1. (11-20) Zr2NaAsTe2 surface in R-3m, 4.0 Å thin film: r2SCAN meta-GGA IP 4.2 eV
2. Zr2ScMgC in P4/mmm, Si_C center, 1 out of 6: r2SCAN meta-GGA energy of substitution 2.4 eV
3. SnGePbSi5 in Cm, neutral V_Sn center, 32-atom supercell, referenced to the pure elements: TPSS (remark: doubtful: it includes the strain energy of another functional's geometry) energy of formation 1.1 eV
4. Al3In3SeSTe4 in Cm: r²SCAN+D3(BJ) E_form -0.5 eV per atom
5. (110) AlRuMo surface in I4mm, 6.2 Å thin film: DFT (PBEsol) electron work function 4.5 eV
6. Mo3S3I in R-3, Te_I center, 1 out of 4: DFT (PBEsol) energy of substitution 0.7 eV
7. BiSb5Se9 in P31m: N12 (remark: doubtful: the gap is so narrow that the bands may be inverted) average electron effective mass 0.14 mₑ
8. CdBeSe2 in Pmn2_1: DFT (PBEsol) E_form -0.6 eV per atom
9. AlCu6Co in R-3m: HSE06 hybrid DFT computed band gap 0.0 eV
10. Sn3Cu2Au in R-3c, neutral V_Sn center, 24-atom supercell, referenced to the pure elements: HSE06 hybrid DFT (remark: doubtful: it includes the strain energy of another functional's geometry) energy of formation 1.3 eV
11. TaN in P-62m: DFT (PBEsol) electronic density of states near the Fermi level (within about 0.2 eV) 0.098 states/eV per atom
12. TiCu4GeSe6 in Cm: DFT-LDA (remark: doubtful: it includes the strain energy of another functional's geometry) mixing enthalpy with respect to Imm2 Cu2GeSe3 and Imm2 Cu2TiSe3 1.357 meV/atom